reaction Ni(CH3CH(CH3)NC(CH3)NC(CH3)CH3)(iPr-amd)* → Ni(iPr-amd)* + CH3CH(CH3)NC(CH3)NC(CH3)CH3* on Al-terminated NiAl(100), iPr-amd: N,N'-diisopropylacetamidinate
functional: rev-vdW-DF2
remark: this method missed its lab check; only an estimate, as no saddle converged
transition-state energy relative to the adsorbed reactant: 0.62 eV

polar Pca2₁ ZrO$_2$ with cation-site fractions of 3.12% Si and 3.12% Ce, stress-free, one quasi-random Zr30SiCeO64 cell
functional: r2SCAN+rVV10
density ρ: 5.996 g cm⁻³
effective polar-mode frequency: 284 cm^-1

reaction 2 MoOCl4(g) + 3 SiH4(g) → Mo(s) + MoO2Cl2(g) + 3 SiCl2(g) + 6 H2(g)
functional: CCSD(T) with measured sublimation enthalpies
enthalpy of reaction at 298 K: -1.17 eV

isolated Co adatom on NH-terminated TiN(111) (1 ML NH on the sites of the next N layer)
functional: r2SCAN+rVV10
remark: an idealized termination
shortest interatomic distance to H at the top of the lowest hopping barrier: 1.53 angstrom
adatom z coordinate at the saddle point of the easiest hop, with the clean surface's topmost atom at z = 0: -0.09 angstrom
Bader charge at the transition state of the lowest-barrier hop: 0.73 e
adatom local spin magnetic moment, magnitude, by Hirshfeld analysis at the saddle of the minimum-barrier hop: 1.42 Bohr magnetons

non-crystalline In-Zn oxide of metal composition In:Zn = 1:1, O atom (bonded to 1 In and 3 Zn; 2.95 Å from the defect) at interstitial H (charge -1; as H on metal; nearest metals Zn at 1.6 Å, In at 2.0 Å, In at 2.7 Å, Zn at 2.7 Å and Zn at 2.8 Å)
functional: HSE06 on r2SCAN geometries
remark: such values missed their lab check; a learned potential made the glass; usually not the lowest form at this charge; includes a lasting rearrangement of the glass
¹⁷O QCC (C_Q): -1.65 MHz

diamond-cubic Ge in Fd-3m, Co on Ge's site, at the measured lattice, charge 0, spin 1/2, about C3v symmetry, nucleus: Ge with 4 Ge at 2.45 Å, 6.18 Å from the atom with the most spin, mean of 3 alike
functional: HSE06 hybrid DFT
remark: may be spin-contaminated; the isotropic part lacks core polarization
isotropic ⁷³Ge hyperfine constant: -6.83 MHz
⁷³Ge anisotropic hf coupling A$_{aniso}$ (A∥ = A$_{iso}$ + 2A_aniso): 0.77 MHz

aq. H$_2$O$_2$ oxidation of SiH$_2$(GeH$_3$)-GeH$_3$ (Si-Ge bond, SiGe cluster model), 6 further explicit waters, etchant at 1 mol/L, multistep oxidation
functional: LC-ωPBE-D3(BJ)/SMD//B3LYP-D4
remark: this method missed its lab check; a structure keeps a stray imaginary mode
ΔG$_{PC}$ relative to isolated reactants (T = 25 °C): -387.7 kJ/mol

wurtzite GaN in P63mc, Cd on Ga's site next to a vacancy of Ga, net spin 2 μB at charge 0 and 3 μB at charge -1, in a metastable form at charge 0
functional: HISS
remark: the same atoms are lower as another defect; may be a broken-symmetry spin state; the spin is unsure; such values missed their lab check
vertical luminescence energy for conduction-band electron capture, initial defect charge 0: 1.85 eV
Franck-Condon photoionization energy for electron release from charge -1: 3.20 eV
vertical emission energy for radiative capture of a hole by the defect in charge state -1: 0.86 eV
vertical optical ionization energy, hole to the valence band, initial charge state 0: 2.21 eV

H interstitial near the SiO$_2$–Si(111) interface, 3.4 Å into the amorphous SiO2 from interface 1, bonded to 1 O at charge +1, bonded to 1 Si at charge -1, Fermi level at the VBM of Si, against H2 molecules
functional: HISS
remark: one site in one model; not checked against measurements
defect formation energy in charge state +1: 0.26 eV

amorphous In-Ga-Zn oxide (In:Ga:Zn = 1:3:2), O atom (bonded to 2 Ga and 2 Zn; 3.00 Å from the defect) at an O vacancy holding one H (charge +1; as H on metal; the missing O was bonded to 2 Ga and 1 Zn; nearest metals Ga at 1.8 Å, Zn at 2.0 Å, Ga at 2.8 Å, Zn at 3.3 Å and Ga at 3.5 Å)
functional: r2SCAN meta-GGA
remark: not checked against measurements; a learned potential made the glass; includes a lasting rearrangement of the glass; without the cell's charged background, about 0.2 eV higher per unit of positive charge; with the core hole its sign may differ
initial-state O 1s core-level shift (CLS) from the mean O binding energy in the defect-free film: 0.18 eV
O 1s binding energy shift without final-state effects, relative to the same atom in the absence of the defect: -0.28 eV

homogeneous gas-phase protolytic reaction between NiCl$_2$ and CH$_3$CH$_2$OH producing Ni(CH$_3$CH$_2$O)Cl and HCl
functional: ωB97X-D3(BJ)
d(Ni-Cl) for the reacting bond of reactant 1: 2.07 angstrom
Mayer bond order of the reacting Ni-Cl bond in the first reactant: 1.15
first reactant's Hirshfeld charge on nickel: 0.41 e
reacting H-O bond distance in reactant 2: 0.96 angstrom
Mayer bond order in reactant 2 of the H–O bond involved in the reaction: 0.98

gas-phase abstraction from Al(C$_2$H$_5$)$_3$ by NH$_2$ to form Al(CH$_3$CH)(C$_2$H$_5$)$_2$ and NH$_3$
functional: PW6B95-D3(BJ)//ωB97X-D3(BJ)
remark: the same calculation in ωB97M-V missed its lab check on activation energies; the saddle lies below the separated products
enthalpy of activation at 298 K (doublet pathway, from separated reactants): -69.5 kJ/mol

cassiterite (SnO$_2$), Ca$_{Sn}$, charge -1, spin 1/2, about Cs symmetry, nucleus: Ca with 6 O at 2.19 to 2.37 Å, part of the defect, 2.37 Å from the atom with the most spin
functional: HSE06 hybrid DFT
remark: the isotropic part lacks core polarization
⁴³Ca Fermi-contact hyperfine constant: 2.43 MHz
anisotropic ⁴³Ca hyperfine constant b (A∥ = a + 2b): -0.11 MHz

intermetallic OsAl in Pm$\bar{3}$m, solute Cu atoms, rich limits set by the pure elements or spontaneous vacancies, ignoring other compounds
functional: RPBE on r2SCAN geometries
remark: the same calculation in r2SCAN missed its lab check; this route is in doubt
equilibrium E$_a$ for Os-vacancy-assisted diffusion from the ground-state site, Os-rich: 3.90 eV
activation energy for Al-vacancy-mediated diffusion at equilibrium under Os-rich conditions, referenced to the most stable site: 6.10 eV
activation energy for Os-vacancy-mediated diffusion at equilibrium under Al-rich conditions, referenced to the most stable site: 3.17 eV
equilibrium E$_a$ for Al-vacancy-assisted diffusion from the ground-state site, Al-rich: 8.28 eV

Al(111) (clean surface), surface Al atom (bonded to 9 Al, and to O of the adsorbate; 0.1 Å above the adsorbate-free surface's top heavy atom; one of 3 alike) beside reacted N2O (split into N2 (with no bond to the surface) and O (on Al)), coverage 0.91 per nm²
functional: PBEsol ΔSCF on r2SCAN+rVV10 geometries
remark: its lab check passed, but had no case like this; other products may be lower
Al 2p3/2 binding energy (referenced to the Fermi level, calibrated to one measured line): 73.12 eV
ΔE$_B$(Al 2p3/2) relative to the substrate line: 0.48 eV

gas-phase dissociative electron attachment e⁻ + GeF(hmds) → Ge(hmds) + F⁻, hmds: bis(trimethylsilyl)amido
functional: ωB97M-V//ωB97X-D3(BJ)
remark: not checked against measurements
0 K thermochemical threshold energy: 2.24 eV